Computed values

Q: What does DD-PBE0 on HSE06 geometries give for Sc$_\text{Hf}$ in baddeleyite-type HfO$_{2}$ (charge 0, spin 1/2, about C1 symmetry, nucleus: O with 3 Hf at 2.04 to 2.19 Å, 2.7 Å from the atom with the most spin) (remark: a lower, rearranged state exists; the sign means little, as η is near 1)?
A: The ¹⁷O quadrupolar coupling constant C$_{Q}$ is -1.52 MHz.

Q: What does r2SCAN+rVV10//rev-vdW-DF2 give for AlCl4 adsorbed on Al-terminated γ-TiAl(110) (remark: the same calculation in rev-vdW-DF2 missed its lab check; the slab's lower magnetic state isn't used)?
A: The reaction energy of formation from solid aluminum, gaseous HCl and gaseous H$_{2}$ is -6.35 eV.

Task: estimate the DD-PBE0 on HSE06 geometries result for Co$_\text{i}$ in wurtzite GaN (charge +1, spin 1, about C3v symmetry, nucleus: Ga with 4 N at 1.94 to 1.97 Å, 3.98 Å from the atom with the most spin, mean of 3 alike) (remark: the isotropic part lacks core polarization).
Answer: isotropic hyperfine parameter a(⁶⁹Ga) 13.5 MHz and ⁶⁹Ga anisotropic hyperfine parameter b (A∥ = a + 2b) 1.26 MHz

Q: What does rev-vdW-DF2 give for the reaction CH3N(C)CH2CH2N(CH2)CH3* → CH3N(C)CH2CH2N(CH)CH3* + H* on Al/Co-terminated CoAl(110)?
A: The TS C···H distance (bond cleavage) is 1.64 Å, the magnitude of the TS imaginary frequency with the slab atoms held fixed is 756 cm⁻¹, the Bader charge on the adsorbate in the transition state (net) is -1.30 e and the zero-point energy correction to the forward activation energy is -0.11 eV.

Task: estimate the r2SCAN-D4//ωB97X-D3(BJ) result for the reaction CClBrI$_{2}$(g) → CClI$_{2}$(g) + Br(g) (remark: not checked against measurements).
Answer: BDE at 0 K 2.02 eV

Q: What does r2SCAN+rVV10 give for perovskite SrTiO3 with 1 Al for Ti and 1 F for O in 8 formula units (lowest arrangement found, stress-free, space group P1) (remark: not checked against measurements; its symmetry isn't settled)?
A: The proportion of the valence band edge derived from oxygen states is 0.98 and the Ti weight at the conduction band minimum (CBM) is 0.96.

Q: What does r2SCAN+rVV10 give for CO/Cu$_{2}$O(111), clean surface (coverage 0.81 per nm², intact) (remark: distant slab atoms move, so it may depend on the cell's size; the surface is metastable, as it has a lower form)?
A: The q$_{ads}$ (Bader, net) is -0.09 e and the adsorbate-induced shift of the vacuum level is -0.16 eV.

Task: estimate the PBEsol + Boltzmann transport result for rock-salt HfN (Fm-3m) (remark: the same calculation in r2SCAN missed its lab check).
Answer: electron mean free path λ at 295 K, from the ρλ product and the phonon-limited resistivity 6.03 nm and current-weighted mean electron scattering length λ$_{mfp}$ at 295 K 6.23 nm